Calculated properties

compound & symmetry & case & theory & remark & isotropic ⁷³Ge hyperfine constant [MHz] & ⁷³Ge axial hyperfine parameter b (defined by A∥ = a + 2b) [MHz] \\
\hline
diamond-cubic Ge & Fd-3m & Cu on Ge's site, at the measured lattice, charge -1, spin 1, about C3v symmetry, nucleus: Ge with 4 Ge at 2.45 to 2.46 Å, 3.96 Å from the atom with the most spin, mean of 6 alike & PBEsol on HSE06 geometries & the ground state is unsure; probably depends on the cell's size; sensitive to the k-mesh; rough, as it's sensitive to the k-mesh; the isotropic part lacks core polarization & -3.52 & -0.94 \\
tetragonal germania & - & N replacing O neighboring N replacing O, charge -1, spin 1/2, about C1 symmetry, nucleus: Ge with 2 N at 1.83 to 1.91 Å and 4 O at 1.89 to 2.00 Å, 1.91 Å from the atom with the most spin & r²SCAN on HSE06 geometries & the isotropic part lacks core polarization & 15.9 & 0.49 \\
zinc-blende Si$_{0.5}$Ge$_{0.5}$ & #216 & interstitial vanadium atom, an ordered alloy, charge +2, spin 3/2, about Td symmetry, nucleus: Ge with 4 Si at 2.39 to 2.40 Å, 4.91 Å from the atom with the most spin, mean of 4 alike & r²SCAN on HSE06 geometries & the isotropic part lacks core polarization & -3.76 & -0.44 \\